* amorphous In-Ga oxide (In:Ga = 1:1), Ga atom (bonded to 4 O at 1.85 to 1.94 Å), defect-free, quenched sample 1: r2SCAN (remark: such values missed their lab check; a learned potential made the glass; the sign means little, as η is near 1) ⁷¹Ga quadrupolar coupling constant C_Q 11.4 MHz, quadrupole asymmetry parameter η 0.96